rigid-ion Morse (force field) predicts that MgSi2O5 (space group Cmcm) (remark: doubtful: it relaxed to a cell whose proportions differ from the given one's by over 8%) has a lowest optical-branch frequency at the BZ center (negative for an imaginary mode) of -43.18 cm⁻¹.
MACE-MPA-0 (machine-learned potential) predicts that rhombohedral Fe2Co2Al (space group R-3m, No. 166) has a lowest optical-branch frequency at the BZ center (negative for an imaginary mode) of 180.4 cm⁻¹.
MACE-MPA-0 (machine-learned potential) gives Ti7Co6 (space group R-3m) a lowest optical-branch frequency at the BZ center (negative for an imaginary mode) of 76.69 cm⁻¹.
GGA-PBEsol predicts that tetragonal AgIn2PSe2 (space group I-4m2, No. 119) has a lowest optical-branch frequency at the BZ center (negative for an imaginary mode) of 30.97 cm⁻¹.
EAM (force field) predicts that rhombohedral AgCu6 (space group R-3, No. 148) has a lowest optical-branch frequency at the BZ center (negative for an imaginary mode) of 113.4 cm⁻¹.
MACE-MPA-0 (machine-learned potential) gives cubic BaSrMgIn (space group F-43m, No. 216) a lowest optical-branch frequency at the BZ center (negative for an imaginary mode) of 66.29 cm⁻¹.
SevenNet-l3i5 (machine-learned potential) gives trigonal PdNi (space group P3m1, No. 156) a lowest optical-branch frequency at the BZ center (negative for an imaginary mode) of 40.05 cm⁻¹.
MACE-MPA-0 (machine-learned potential) predicts that Sc3CoIn2 (space group P4/mmm) has a lowest optical-branch frequency at the BZ center (negative for an imaginary mode) of 64.90 cm⁻¹.
PET-OMat-S (machine-learned potential) gives tetragonal Hf8Si (space group I4/mmm, No. 139) a lowest optical-branch frequency at the BZ center (negative for an imaginary mode) of 68.94 cm⁻¹.
MACE-MPA-0 (machine-learned potential) predicts that orthorhombic LaCuO3 (space group Ama2, No. 40) has a lowest optical-branch frequency at the BZ center (negative for an imaginary mode) of 97.06 cm⁻¹.
GGA-PBEsol gives tetragonal Nb2MnSi2 (space group P4/mbm, No. 127) (remark: not the ground state) a lowest optical-branch frequency at the BZ center (negative for an imaginary mode) of 125.6 cm⁻¹.
SevenNet-l3i5 (machine-learned potential) predicts that trigonal AlSiO3 (space group P-31m, No. 162) has a lowest optical-branch frequency at the BZ center (negative for an imaginary mode) of 231.6 cm⁻¹.
rVV10 predicts that Zr2TiS6 (space group C2/m) has a lowest optical-branch frequency at the BZ center (negative for an imaginary mode) of -72.17 cm⁻¹.
GGA-PBEsol gives tetragonal SrMgAgSn2 (space group I-4m2, No. 119) a lowest optical-branch frequency at the BZ center (negative for an imaginary mode) of 38.74 cm⁻¹.
GGA-PBEsol gives cubic LiNbFeSn (space group F-43m, No. 216) a lowest optical-branch frequency at the BZ center (negative for an imaginary mode) of 196.8 cm⁻¹.
PET-OMat-S (machine-learned potential) predicts that cubic V4CuTe8 (space group F-43m, No. 216) has a lowest optical-branch frequency at the BZ center (negative for an imaginary mode) of 67.50 cm⁻¹.